At the HSE12s level, Na2AcBiSe4 (P2/m) shows a calculated width of the largest electronic gap close to EF of 2.032 eV and a calculated HOMO-LUMO gap of 2.032 eV.
At the PBEsol+D3(BJ) level, a neutral I vacancy (site 2 of 3) in N2H3I3 (P21/m) (32-atom cell) (remark: doubtful) shows a calculated width of the largest electronic gap close to EF of 0.433 eV.